DFT results

At the MACE-MPA-0 (machine-learned potential) level, a (001)-oriented surface of platinum (Pt) (Fm-3m) (7.9 Å thick film) shows a surface energy γ of 1.99 J/m^2. Experiment gives Pt (Fm-3m) a mean surface energy of 2.28 J/m² (solid at melting point).
At the PBE+D3(BJ) level, Mo3S4Te4W (Pm) shows a formation energy of -0.47 eV/atom.